First-principles data

With rev-vdW-DF2//r²SCAN+rVV10, we obtain for initially bare AlN(10-10), after adsorbing 2.2 HBr per nm² (0.93 nm² cell) a vacuum-level shift ΔE_vac from the unmodified surface, with the slab-interior potential as reference of 0.90 eV.

With RPBE//rev-vdW-DF2, we obtain for cyclo-CCCH2CHCHCCH2CH_ads at the Rh(211) surface (remark: the same calculation in rev-vdW-DF2 missed its lab check) an E_form using CH4 gas and H2 gas as references of 11.00 eV.

Calculations on a Zn atom (bonded to 4 O; 2.93 Å from the defect) at interstitial H (charge +1; as a hydroxyl; nearest metals Zn at 2.3 Å, Zn at 2.3 Å, Zn at 2.7 Å, Zn at 2.7 Å and Ga at 2.8 Å) in amorphous oxide with a metal composition of In:Ga:Zn = 2:1:3 with LAK on r²SCAN geometries (remark: such values missed their lab check; a learned potential made the glass) yield a nuclear quadrupole coupling constant C_Q of ⁶⁷Zn of -23.3 MHz.

With r²SCAN+rVV10, we obtain for planar-constrained hexagonal h-AlN with 25% of the cations replaced by Zn and 25% by Ti (no applied stress, one SQS realization with cell contents Al24Zn12Ti12N48) a cell volume divided by the number of cation sites of 21.04 Å3 and an axial ratio of 1.268.

Calculations on the gas-phase dissociation ZnEt(OH)⁻ → ZnEt⁻ + OH with ωB97M-V//ωB97X-D3(BJ) (remark: not checked against measurements; the ion is at best metastable) yield a ΔE_diss(0 K) of 3.31 eV.

With DFT (PBEsol), we obtain for the vacancy-Nb pair (V(Cu)–Nb(Cu)) in Cu (lowest-energy state along the hop path) (remark: a rival form or path lies close; this method missed its lab check) a lowest principal elastic dipole moment (positive sign: defect expands the lattice) of -0.2 eV, an intermediate eigenvalue of the elastic dipole tensor (positive for lattice expansion) of 3.4 eV and a highest principal component of the elastic dipole tensor, P_max (positive for expansion of the host) of 4.7 eV.

Calculations on the S + F dissociation channel of the isolated SF molecule with CCSD(T)//ωB97X-D3(BJ) (remark: not checked against measurements) yield a bond dissociation energy at 0 K of 3.55 eV.

Calculations on gaseous SeOCl2 (name: dichlorooxoselenium) with binary-encounter-Bethe (BEB) theory on Hartree-Fock orbitals with an ωB97M-V threshold (remark: not checked against measurements) yield a Maxwell-averaged electron ionisation rate coefficient ⟨σv⟩ at Te = 2 eV of 1.2e-16 m³/s, a Maxwell-averaged electron ionisation rate coefficient ⟨σv⟩ at Te = 3 eV of 1.3e-15 m³/s, a Maxwell-averaged electron ionisation rate coefficient ⟨σv⟩ at Te = 5 eV of 1.1e-14 m³/s and a Maxwell-averaged electron ionisation rate coefficient ⟨σv⟩ at Te = 10 eV of 6.3e-14 m³/s.

Calculations on Σ11 (113)[1-10] symmetric tilt grain boundary of CaF2-structured CoSi2 with substitutional Mo on Si sites (solute concentration per unit boundary area: 1.07 nm⁻²) with PBEsol + Landauer transport (remark: the same calculation in r2SCAN missed its lab check on pure metals' clean boundaries; may not be converged) yield an added area-specific resistance vs. the undoped boundary of 0.71 fΩ m², a resistance-area product of 2.59 fΩ m², an average probability of electron reflection of 67.7 % and an areal Landauer conductance of 0.2618 ×10¹⁵ S/m².

With RPBE//rev-vdW-DF2, we obtain for SiBrI(ads) → SiBr(ads) + I(ads) on hexagonal MoSi2(10-11) (Si termination) (remark: not checked against measurements; the surface itself rearranges) a ΔrE for separately adsorbed species of -0.57 eV.

Calculations on Si2H6 adsorbed on bare monoclinic HfO2(-111) (coverage 0.76 per nm², intact) with RPBE-D3//r²SCAN+rVV10 (remark: not checked against measurements; at best metastable, as a reacted form is lower in r2SCAN+rVV10) yield an E_ads (negative for stable adsorption) of -0.61 eV.

Calculations on the reaction RuH2(PF3)4(g) + 2 O2(g) → Ru(s) + 4 POF3(g) + H2(g) with ωB97M(2) with measured sublimation enthalpies (remark: the same calculation in ωB97M-V missed its lab check) yield an enthalpy change of the reaction at 298 K of -9.26 eV.

With HISS, we obtain for a Ga dangling bond (backed by two As and one O) with Si in place of the Ga near the interface of Al2O3 on cation-terminated In0.5Ga0.5As(001) (0.4 Å into the In0.5Ga0.5As from interface 1, its upper cation-terminated (001) face against Al2O3) (remark: one site in one model; the defect moves or rebonds away from this site; a hybrid's energy for a metal is a doubtful reference; not checked against measurements) a passivation reaction energy (negative if exothermic) exchanging atoms with Si and α-Ga (Fermi level at mid-gap of In0.5Ga0.5As) of 0.90 eV.

Calculations on Y on Ga's site in β-Ga2O3 (space group C2/m) (octahedral Ga site, neutral, 1e20 defects/cm³, axes b < c < a) with HSE06 (partly with r²SCAN force constants) + T-matrix and Boltzmann transport (remark: the same calculation in r2SCAN missed its lab check) yield a lattice thermal conductivity κ_lat in the [100] direction at 300 K of 10.7 W m⁻¹ K⁻¹, a lattice thermal conductivity along the b axis at 300 K of 17.0 W m⁻¹ K⁻¹ and a lattice contribution to the thermal conductivity normal to both the a and b axes at 300 K of 14.0 W m⁻¹ K⁻¹.

Calculations on a vacuum-separated Hf0.5Zr0.5O2 (112) slab containing 8 cation planes and constructed from the tetragonal structure (space group P42/nmc) (indexed on a 3.6 × 3.6 × 5.2 Å cell, Hf and Zr in alternate planes, with 1 × (3 O replaced by 2 N) on each face per 37 Å² cell) with HSE06 on r²SCAN+rVV10 geometries (remark: not checked against measurements; it may have no barrier to the lower form; only metastable; the k-mesh can miss a band edge) yield an ionisation energy on the higher-vacuum-level side of 5.97 eV, an ionisation energy on the lower-vacuum-level side of 5.89 eV, an electron affinity χ on the side with the higher vacuum level of 1.43 eV, an E_vac − E_CBM on the side where the vacuum level is lower of 1.36 eV and a calculated energy gap (counting any surface states) of 4.54 eV.

Calculations on the sublimation Ga2(C8H18As)2(Et)4(s) → Ga2(C8H18As)2(Et)4(g) (C8H18As has SMILES CC(C)(C)[As-]C(C)(C)C) (molecular crystal, space group P2/c, Z = 2 in the primitive cell, hypothetical structure based on the In analogue) with r²SCAN+rVV10//rev-vdW-DF2 (remark: the same calculation in rev-vdW-DF2 missed its lab check on differences between like compounds) yield a static-lattice sublimation energy of 157.1 kJ mol⁻¹ and a ΔH_sub(298 K) of 154.2 kJ mol⁻¹.

Calculations on an O atom (of a hydroxyl; neighbours Zn at 1.94 Å (which has 4 O), Ga at 2.13 Å (5 O), In at 2.39 Å (6 O); H at 0.991 Å; 0.99 Å from the defect) at interstitial H (charge -1; as a hydroxyl; nearest metals Zn at 2.1 Å, Ga at 2.3 Å, Ga at 2.5 Å, In at 2.9 Å and In at 3.2 Å) in amorphous InGaZnO4 (cooled at 270 K/ps) with r2SCAN meta-GGA (remark: such values missed their lab check; a learned potential made the glass; metals trap two of the electrons, and in HSE06 such forms are almost never as stable as charge +1; includes a lasting rearrangement of the glass; the sign means little, as η is near 1) yield a ¹⁷O C_Q of 4.77 MHz and an EFG asymmetry parameter η of 0.79.

Calculations on LaPd2Ga3 (space group P6/mmm) (DFT-r2SCAN optimised crystal structure) with r²SCAN + SOC + Boltzmann transport with a constant mean free path (remark: the same calculation in r2SCAN missed its lab check) yield an effective carrier density derived from the magnitude of the averaged Hall coefficient at 295 K of 5.00 ×10²² cm⁻³ and a Hall mobility per nanometre of carrier mean free path (T = 295 K) of 1.01 cm2/V·s.

With r²SCAN+rVV10, we obtain for cobalt-doped tetragonal HfO2 (space group P42/nmc) with Co on 9.38% of its cation sites and compensating vacancies on 4.69% of its O sites (no applied stress, one SQS realization with cell contents Hf29Co3O61) (remark: this method missed its lab check; the tetragonal cell is distorted, and is tetragonal only on average) a total energy difference with respect to the polar Pca2_1 polymorph of -25.1 meV per formula unit.

Calculations on an unsupported (010) nanosheet comprising 2 cationic layers of orthorhombic Pca21-ZrO2 (polar axis: c, adsorbates: none) with one-shot HSE06 on r²SCAN+rVV10 orbitals and geometries (remark: not checked against measurements; the film left that phase as it relaxed, and what it became depends on the search; the k-mesh can miss a band edge) yield an ionisation potential averaged over the two faces of 8.23 eV, an average electron affinity (EA) of the top and bottom surfaces of 2.59 eV and a calculated energy gap (counting any surface states) of 5.64 eV.

Calculations on an F atom (bonded to C; F-C 1.38 Å; one of 3 alike) of intact adsorbed hexafluoroacetylacetone (enol) on clean Mo(110) (at a coverage of 0.89/nm²) with r²SCAN ΔSCF on r²SCAN+rVV10 geometries (remark: not checked against measurements) yield a core-level F 1s binding-energy shift (relative to F bonded to C in gaseous Hhfac, 1.34 Å from its heavy neighbour, after adding the adsorbate-free surface's work function) of -2.29 eV, an initial-state part of the F 1s shift (relative to F bonded to C in gaseous Hhfac, 1.34 Å from its heavy neighbour, after adding the adsorbate-free surface's work function) of 0.33 eV and a final-state (screening) part of the F 1s shift (relative to F bonded to C in gaseous Hhfac, 1.34 Å from its heavy neighbour, after adding the adsorbate-free surface's work function) of -2.62 eV.

With HSE06 on r²SCAN geometries, we obtain for an O vacancy holding one H (charge 0; as H on metal; the missing O was bonded to 1 In, 1 Ga and 1 Zn; nearest metals Ga at 1.8 Å, In at 2.1 Å, Zn at 2.5 Å, Ga at 2.9 Å and Zn at 3.1 Å) in amorphous In-Ga-Zn oxide (In:Ga:Zn = 1:2:1) (remark: not checked against measurements; a learned potential made the glass; it may ionize in a larger cell; this form is never the stable one in HSE06) a square root of the second central moment of the full EPR spectrum due to In, Ga and H hyperfine interactions of 247.5 mT, a standard deviation of the complete electron paramagnetic resonance line shape from hyperfine coupling to all indium, gallium and hydrogen nuclei but the single largest contributor of 52.1 mT and an effective fraction of the ~170-atom cell over which the spin is delocalised (participation ratio) of 0.049.

With B3LYP-D4/C-PCM with no outer waters, we obtain for C3H8NO2S⁺(aq) (singlet, protonated at amine N, carboxyl O and thiol S; ligand, in any protonation state: L-cysteinate) a harmonic wavenumber of the highest-frequency mode of 3685 cm^-1.

Calculations on a stack of HfO2/SiO2 on Si0.75Ge0.25(001) strained to Si (interface 1, the upper (001) face of Si0.75Ge0.25 against SiO2) with HSE06 hybrid DFT (remark: one small model of the interface; the alloy is an ordered stand-in; this method missed its lab check) yield a valence band discontinuity, Ev(Si0.75Ge0.25) − Ev(amorphous SiO2) of 4.21 eV and an electron barrier height from the Si0.75Ge0.25 CBM to the amorphous SiO2 CBM of 2.34 eV.

With RPBE//rev-vdW-DF2, we obtain for cyclo[CH(CH2CH3)CH2CH2CH2CH2] adsorbed on Ni-terminated δ-Ni2Si(100) (axes b < a < c) (remark: the same calculation in rev-vdW-DF2 missed its lab check) an adsorption energy (negative values indicate binding) of 0.18 eV and an E_form using CH4 gas and H2 gas as references of 5.85 eV.

With DD-PBE0, we obtain for one N atom replacing one O atom in amorphous In-Ga-Zn oxide (In:Ga:Zn atomic ratio 1:1:2) (on a fourfold-coordinated O site with Zn (1.97, 2.07 Å) and In (2.13, 2.29 Å) neighbors in the defect-free host) (remark: a learned potential made the glass; not checked against measurements, and a related check on crystals missed; a single hole may be bound too weakly; one site in one model) a (+1/0) CTL below the CBM of 1.53 eV, a (0/−1) CTL below the CBM of 1.42 eV, a (+1/0) CTL above the VBM of 1.88 eV and a (0/−1) CTL above the VBM of 1.99 eV.

With PBEsol on HSE06 geometries, we obtain for the Sn-B pair (Sn(Si)–B(Si)) in alpha-quartz SiO2 (space group P3221) (charge 0, spin 1/2, about C1 symmetry, nucleus: O with 1 B at 1.49 Å and 1 Si at 1.65 Å, 2.1 Å from the atom with the most spin) a ¹⁷O A_iso of -21.3 MHz, a uniaxial hyperfine constant b of the oxygen-17 nucleus (A∥ = a + 2b) of -64.2 MHz, a ¹⁷O NQCC of 7.63 MHz and a spin-up minus spin-down electron count in the atom's Voronoi cell of 0.400 electrons.

With r²SCAN ΔSCF, we obtain for a vacancy of Ti in tetragonal SrTiO3 (space group I4/mcm) (charge -4, atom: O with 1 Ti at 1.78 Å and 4 Sr at 2.58 to 2.66 Å, 2.1 Å from the defect) (remark: such values missed their lab check) an O 1s core-level shift relative to the same site in the perfect crystal of -0.52 eV, an O 1s core-level binding energy shift relative to the average over O sites in the perfect crystal of -0.52 eV, an O 1s BE shift due to initial-state effects, relative to the same lattice site in the pristine bulk of -0.57 eV and a final-state contribution to the O 1s core-level shift relative to the same site in the perfect crystal of 0.05 eV.

With r²SCAN+rVV10, we obtain for La,Ge-codoped t-Hf0.5Zr0.5O2 (P42/nmc) with 6.25% La and 3.12% Ge on the cation sublattice and 1.56% of O sites vacant for charge compensation (no applied stress, one SQS realization with cell contents Zr15Hf14La2GeO63) (remark: not checked against measurements) a calculated energy gap (counting any defect levels) of 4.65 eV.

With LAK + Boltzmann transport with a constant mean free path, we obtain for ZrP (space group Fm-3m) (r2SCAN structure) (remark: not checked against measurements) an orbital contribution to the transverse MR ratio (3-axis avg., B·λ = 100 T·nm) of 0.35 %, an orbital contribution to the transverse MR ratio (3-axis avg., B·λ = 1000 T·nm) of 12 %, a longitudinal orbital magnetoresistance Δρ/ρ at Bℓ = 100 T nm, averaged over three axes of 0.12 % and a longitudinal orbital magnetoresistance Δρ/ρ at Bℓ = 1000 T nm, averaged over three axes of 2.6 %.

Calculations on an O atom (bonded to 4 Zn at 1.94 to 2.08 Å) in amorphous In-Zn-O with In:Zn = 1:3 (quenched structure 1, no defects) with LAK on r²SCAN geometries (remark: such values missed their lab check; a learned potential made the glass; the sign means little, as η is near 1) yield a ¹⁷O C_Q of 1.32 MHz.

Calculations on the gas-phase reaction Fe(CO)4(OH2) → Fe(CO)4 + H2O with PBE0-D3(BJ) (remark: this method missed its lab check; a ground state's spin is unsure) yield a bond dissociation enthalpy at 298 K of 31.3 kJ mol⁻¹ and an entropy of reaction at 298 K and 1 bar of 154 J/(mol K).